Simulation summary

At the rev-vdW-DF2 level, PbSiAsSb (R3m) shows a heat of formation of 0.17 eV/atom.
According to PBEsol, tetragonal BaAl$_2$ZrO$_6$ (No. 123) has a heat of formation of -2.98 eV/atom.
At the MACE-MPA-0 (machine-learned potential) level, NiRh2Sn (Fm-3m) shows a heat of formation of -0.27 eV/atom.
At the r2SCAN level, rhombohedral NiFe (No. 166) (remark: doubtful: it includes the strain energy of another functional's geometry) shows a heat of formation of 0.00 eV/atom.
At the PBE level, cubic Sc$_3$La (No. 225) shows a heat of formation of 0.10 eV/atom.
According to PET-OMat-S (machine-learned potential), tetragonal ThRu$_2$Ga$_2$ (No. 139) has a heat of formation of -0.48 eV/atom.
In experiments on Gd2O3 (Ia-3), the formation enthalpy is -1819.6 kJ/mol (298.15 K). According to MACE-MPA-0+D3(BJ) (machine-learned potential), A-type Gd$_2$O$_3$ has a heat of formation of -3.69 eV/atom.
At the PBEsol level, cubic NaMoSe$_3$ (No. 221) (remark: doubtful: it includes the strain energy of another functional's geometry) shows a heat of formation of -0.27 eV/atom.
At the PW91 level, a free-standing 2D crystal of MoTaSe$_4$ (remark: doubtful: it includes the strain energy of another functional's geometry) shows a heat of formation of -0.74 eV/atom.
According to PBEsol, tetragonal CsKOs$_4$O$_{12}$ (No. 119) has a heat of formation of -1.29 eV/atom.
According to MACE-MPA-0 (machine-learned potential), trigonal Hf$_2$NbO$_6$ (No. 164) has a heat of formation of -3.27 eV/atom.
According to MACE-MPA-0 (machine-learned potential), monoclinic Mo$_2$NbCN$_2$ (No. 6) has a heat of formation of -0.35 eV/atom.
According to PBEsol, orthorhombic In$_7$N$_2$P$_3$As$_2$ (No. 44) has a heat of formation of -0.02 eV/atom.
At the PBEsol level, monoclinic TiPtPd$_2$Si$_4$ (No. 6) shows a heat of formation of -0.60 eV/atom.
According to PBE+D3(BJ), trigonal BiAsTe (No. 156) has a heat of formation of -0.04 eV/atom.
At the MACE-MPA-0 (machine-learned potential) level, tetragonal LaMnPS (No. 129) (remark: doubtful: it relaxed to a cell whose proportions differ from the given one's by over 8%) shows a heat of formation of -1.08 eV/atom.
Experimentally, MgH2 (rutile, P42/mnm) has a formation enthalpy of -0.259 eV/atom. At the LDA level, MgH2 (Pnma) (remark: doubtful: it includes the strain energy of another functional's geometry) shows a heat of formation of -0.26 eV/atom.
According to r2SCAN, AuCu7O4 (P2/m) (remark: doubtful: it includes the strain energy of another functional's geometry) has a heat of formation of -0.45 eV/atom.
At the PBE+D3(BJ) level, orthorhombic TaMo$_3$S$_8$ (No. 25) shows a heat of formation of -1.05 eV/atom.
According to r2SCAN, a free-standing 2D crystal of MgSn$_2$O$_3$ has a heat of formation of -1.68 eV/atom.
According to r2SCAN, tetragonal Ca$_4$CCl$_4$ (No. 139) has a heat of formation of -1.77 eV/atom.
At the MACE-MPA-0 (machine-learned potential) level, GaB2As2P (Amm2) (remark: doubtful: it includes the strain energy of another functional's geometry) shows a heat of formation of 0.34 eV/atom.
According to PBE, monoclinic BAl$_3$N$_4$ (No. 6) has a heat of formation of -1.16 eV/atom.
According to LDA, Ga4AlAsSb4 (Cm) has a heat of formation of -0.16 eV/atom.